r2SCAN+rVV10 predicts that the band of the torsion of OH bonded to Si (one mode per cell) at the reacting site before the step O-H* + O-MoOCl3* → (O)2MoOCl2* + HCl (earlier: MoOCl4 binds at O-H and loses Cl as HCl) on a-SiO2 (4.1 OH/nm²) (in-plane cell area of 1.5 nm²) (remark: not checked against measurements; one small patch, and a learned potential made the glass; less sure, as it couples to atoms that were held) has an IR intensity per cell with the field normal to the surface of 19 km/mol. rev-vdW-DF2 predicts that TiF4 adsorbed on Al-terminated Al3Ti(110) precovered with 7.1 CH3 per nm² (1.4 nm² cell) (remark: the surface itself rearranges; the layer rearranges into a lower form than its reference; an adsorbed state may be short-lived; the layer has a lower arrangement that the search missed; the search may have missed a lower arrangement of the layer; the layer is metastable) has a shortest titanium-titanium bond from adsorbate to surface of 2.71 Å, a shortest interfacial Ti–Al bond, adsorbate Ti to surface Al of 2.78 Å, a shortest interfacial F–Al bond, adsorbate F to surface Al of 1.82 Å and a r_max(Ti–F), adsorbate-internal bonds of 2.04 Å. rev-vdW-DF2 predicts that the reaction IrCl(CO)3* → IrCl(CO)2* + CO* on Si-terminated IrSi(011) (axes b < a < c) precovered with 19.1 Ir per nm² (in-plane cell area 1.57 nm²) (remark: this method missed its lab check on clean surfaces' barriers; an adsorbed state may be short-lived; it may split as it lands) has an ETS − EIS, with the adsorbed reactant as initial state of 0.05 eV. optB86b-vdW on r2SCAN geometries predicts that vanadium diffusing by the vacancy mechanism in Nb4N3 (I4/mmm, no. 139) (Nb sublattice, paired with V_Nb, rich limits at the elemental references or the onset of spontaneous vacancy formation, other compounds not considered) (remark: the same calculation in r2SCAN missed its lab check; diffusion in real samples may be far faster) has a diffusion activation energy at the equilibrium vacancy concentration under Nb-rich conditions of 5.17 eV and a diffusion activation energy at the equilibrium vacancy concentration under N-rich conditions of 3.16 eV. HSE06 (relaxed in HSE06) gives F on O's site in amorphous In-Ga-Zn oxide (In:Ga:Zn = 3:1:2) (at an O site originally bonded to Zn at 1.94 Å, Ga at 1.95 Å, Zn at 2.06 Å, In at 2.24 Å, Fermi level at the conduction band minimum, against ½F2 and ½O2) (remark: a learned potential made the glass; not checked against measurements; one site in one model; may include the glass's own relaxation; includes a lasting rearrangement of the glass) a charged-state formation energy (q = +1) of -1.39 eV. PBEsol on HSE06 geometries predicts that Ca on the Hf site paired with Nb on the Hf site in monoclinic HfO2 (P2_1/c, no. 14) (charge 0, spin 1/2, about C1 symmetry, nucleus: O with 3 Hf at 2.04 to 2.16 Å, 2.61 Å from the atom with the most spin) (remark: this charge is never the stable one) has an isotropic ¹⁷O hyperfine constant A_iso of -9.49 MHz, an anisotropic ¹⁷O hyperfine coupling constant b (A∥ = a + 2b) of -20.8 MHz, a ¹⁷O quadrupolar coupling constant CQ of -2.04 MHz and a N↑ − N↓ in the atom's Voronoi cell of 0.134 electrons. rev-vdW-DF2//r2SCAN+rVV10 predicts that the reaction H2Se(g) → SeH* + H* (dissociative adsorption; SeH goes to the Si adatom and H to the Si rest atom) at an adatom and the nearest rest atom (bare Si and bare Si) on clean Si(111)-(2×2) with adatoms (A = 1.54 nm² per surface cell) (remark: not checked against measurements; its electronic state is in doubt; the surface has already gained unpaired spins) has an adsorption energy prior to reaction, negative for binding of -0.22 eV. HSE06 predicts that a Si atom (bonded to 4 O at 1.62 to 1.75 Å; 2.5 Å from the defect's centre; 1.7 Å into the amorphous SiO2 from the Si/SiO2 interface at the channel's lower face) at an O vacancy (charge +2; 1.7 Å into the amorphous SiO2 from the SiO2/Hf0.5Zr0.5O2 interface nearest the channel's lower face) in a stack of Hf0.5Zr0.5O2/SiO2 gate stack on Si(001) (remark: one small model of the interface) has a q_Si (IAO, ground state) of 1.81 e. rev-vdW-DF2 predicts that CHCCHCHCC* dissociation to CCCHCHCC* + H* at the (100) surface of rhodium (remark: not checked against measurements) has a ΔEr (each adsorbed species calculated separately) of 0.11 eV. r2SCAN on HSE06 geometries gives Pt on the Ga site in β-Ga2O3 (C2/m, no. 12) (charge 0, spin 1/2, on the Ga site with 6 O at a mean 2.00 Å, about C1 symmetry, nucleus: O with 3 Ga at 1.89 to 2.11 Å and 1 Pt at 2.06 Å, 2.06 Å from the atom with the most spin) a ¹⁷O quadrupolar coupling constant CQ of -3.28 MHz and a N↑ − N↓ in the atom's Voronoi cell of 0.013 electrons. TASK predicts that an O vacancy with added NH near the interface of SiO2 on Si0.5Ge0.5(001) strained to Si (0.3 Å into the Si0.5Ge0.5 from interface 1) (remark: one site in one model; a metastable level in HSE06; the passivant doesn't stay bonded at the defect; its rebonding leaves an atom further out short of a bond; the same calculation in HSE06 missed its lab check) has a -1/-2 CTL relative to the Si0.5Ge0.5 VBM of 0.45 eV. HSE06 ΔSCF on r2SCAN+rVV10 geometries predicts that an N atom (in C6H18N3Sn; bonded to 2 C and Sn) of reacted Sn(NMe2)4 (split into C6H18N3Sn (on In) and C2H6N (on P)) on bare InP(110) surface (surface coverage 0.68 nm⁻²) (remark: not checked against measurements; other products may be lower) has a ΔEB(N 1s) vs. gas-phase Sn[N(CH3)2]4 (N bonded to 2 C and Sn) of -1.26 eV. LAK on r2SCAN geometries predicts that heavily Tl-doped 4H-SiC (P6_3mc) with 2.78% substitution on the C sublattice (1.3×10²¹ cm⁻³) (r2SCAN cell dimensions of the dopant-free crystal, periodic neutral dopants, h site 4-fold coordinated by Si, local point group 3m, spin-orbit effects excluded) (remark: not checked against measurements; another form is close in energy, and other methods may prefer it) has a calculated mean energy of the second-lowest majority-spin impurity band in the gap above the valence band edge of 1.54 eV, a calculated lowest energy of the second-lowest majority-spin impurity band in the forbidden gap, measured from the valence-band maximum of 1.36 eV, a calculated E_top − E_VBM of the second-lowest majority-spin impurity band in the gap of 2.20 eV, a filling of the second-lowest majority-spin impurity band in the gap of 99 %, a Tl weight of the second-lowest majority-spin in-gap impurity band of 31 % and a neighbor-atom character around Tl of the second-lowest in-gap impurity band in the majority-spin channel of 26 %. LAK on r2SCAN geometries predicts that 4H-SiC (P63mc) with Bi on 0.781% of the C sites (3.8×10²⁰ cm⁻³) (periodic array of neutral dopants, site beside 4 Si (hexagonal), at the undoped r2SCAN lattice, site symmetry 3m, no spin-orbit coupling) (remark: not checked against measurements; another form is close in energy, and other methods may prefer it; its carriers are neither clearly free nor bound) has a calculated mean in-gap impurity-band position ⟨EIB⟩ − E_VBM (minority spin) of 0.37 eV, a calculated minority-spin in-gap impurity band minimum (energy above the VBM) of 0.15 eV, a calculated energy above Ev of the top of the minority-spin impurity band in the band gap of 0.69 eV, a minority-spin in-gap impurity band filling of 100 %, a fraction of the minority-spin in-gap impurity band localized on Bi of 28 % and a weight on the first coordination shell of Bi of the minority-spin impurity band (IB) within the bandgap of 14 %. harmonic transition-state theory on r2SCAN+rVV10//rev-vdW-DF2 predicts that dissociation of adsorbed WF6 into WF5* and F* on Si-terminated WSi2(112) (tetragonal phase) bearing 3.2 N(CH3)2 per nm² (in-plane cell area 1.24 nm²) (remark: the same calculation in rev-vdW-DF2 missed its lab check on clean surfaces' barriers; any barrier to entering the layer is left out; may be too fast, as any rise to the separated fragments isn't counted) has a log10 of the reactive uptake coefficient at 300 °C, excluding site blocking by the layer of 0.0. transition-state theory with Eckart tunneling on PW6B95-D3(BJ)//ωB97X-D3(BJ) gives the gas-phase reaction Mo(N(CH3)2)4 + cyclo[NHSiH2NHSiH2] → Mo(cyclo[NSiH2NHSiH2])(N(CH3)2)3 + HN(CH3)2 (second reactant: a molecular model of a silazane ring of two Si; surface modeled: silicon nitride) (remark: not checked against measurements; a structure keeps a stray imaginary mode) a log₁₀[k∞(100 °C)/(cm³ molec⁻¹ s⁻¹)] of -21.9, a log₁₀[k∞(200 °C)/(cm³ molec⁻¹ s⁻¹)] of -20.6, a log₁₀[k∞(300 °C)/(cm³ molec⁻¹ s⁻¹)] of -19.7 and a log₁₀[k∞(400 °C)/(cm³ molec⁻¹ s⁻¹)] of -19.0. RPBE//rev-vdW-DF2 predicts that the reaction Ti(N(CH3)2)3(Cp)* → Ti(N(CH3)2)2(Cp)* + N(CH3)2* on Si-terminated TiSi(210) (axes b < c < a) (remark: the reactant is unbound in this method, so this means little) has an ETS − EIS, with the adsorbed reactant as initial state of 0.94 eV. r2SCAN predicts that InN:Se (P63mc, [Se] = 2.0×10²¹ cm⁻³, 6.25% of N sites) (periodic neutral impurities, r2SCAN lattice of the undoped host, spin-orbit coupling neglected) (remark: the same calculation in HSE06 missed its lab check) has a shift of the absorption onset to higher energy on filling the rigid bands of the undoped host with as many electrons of 2.332 eV, an optical effective mass for the same electron doping modeled by a rigid Fermi-level shift in the undoped host of 0.576 m_e and an unscreened plasma energy of the undoped host in the rigid-band approximation at the same electron concentration of 2.19 eV. HSE06 (partly with r2SCAN force constants) + T-matrix and Boltzmann transport predicts that Ba on the C site in 4H-SiC (4H phase, 1×10²⁰ defects/cm³ on C h sites, +2 charge state, spin moment 2 μB each, excluding scattering by free carriers, isotropic average) (remark: the same calculation in r2SCAN missed its lab check on dopants that give free carriers; the defect's scattering is probably a little low; leaves out scattering by the defect's spin or reorientation; from a small supercell, whose images affect the defect strongly) has a lattice thermal conductivity reduction at room temperature of 72 % and an added lattice thermal resistivity Δ(1/κL) at room temperature of 5.3 m K/kW. B3LYP-D4/C-PCM predicts that the second transition state in the aqueous oxidation of the Si-Si bond of Si(OH)F-Si on an edge of a ten-atom cage cut from silicon and capped with H, as on a (100) face (a cluster model of silicon) by ClO⁻ (3 further explicit waters, etchant at 1 mol/L, multistep oxidation; at this point: Si-O forms, Si-Si breaks and O-Cl breaks) has a silicon–silicon separation along the bond to the leaving group of 2.437 Å and an abs(ν_imag) of 240 cm^-1. r2SCAN predicts that Au interstitial in a-Si3N4 (in charge state +1, EF = (E_VBM + E_CBM)/2, averaged over the most favourable site per cell) (remark: not checked against measurements; a learned potential made the glass; the guest binds to a flaw of the glass in some cells; the glass settled further in some cells) has an E_sol (ref. bulk Au) of 2.32 eV and an E_sol (ref. free Au atom) of -1.11 eV. rev-vdW-DF2 gives Co(CH3N(CH2)CH2CH2N(CH3)CH3) adsorbed on Al/Co-terminated CoAl(110) precovered with 5.5 AlCl per nm² (in-plane cell area 0.91 nm²) (remark: an adsorbed state may be short-lived) a shortest interfacial Co–Al bond, adsorbate Co to surface Al of 2.52 Å, a shortest interfacial C–Co bond, adsorbate C to surface Co of 2.01 Å, a shortest interfacial H–Co bond, adsorbate H to surface Co of 1.72 Å, a r_max(Co–N), adsorbate-internal bonds of 2.20 Å, a r_max(C–N), adsorbate-internal bonds of 1.50 Å and an intra-adsorbate C–H bond length of 1.15 Å. ωB97M-V/SMD//B3LYP-D4 gives the second TS for breaking the Si-Si bond of SiF3-Si(OH)3 (model cluster for silicon) by water in water (3 further explicit waters, in pure water, associative path; at this point: Si-Si breaks and H transfer) a Wiberg index of the scissile Si–Si bond to the leaving group of 0.18, an IAO charge on the central Si atom of 2.05 e and a leaving-silicon IAO charge of 0.94 e. B3LYP-D4/C-PCM gives the aqueous-phase oxidation of Si(OH)2F-GeH3 (a model cluster for SiGe) with H2O2 at the Si-Ge bond (extra explicit H2O: 3, etchant: 1 mol/L, reaction type: multistep oxidation) (remark: this method missed its lab check; ωB97M-V's barriers for Ge and SiGe are far above those from measured etch rates) a rise in G at 25 °C evaluated between the same two points as the ωB97M-V barrier of 67.6 kJ/mol.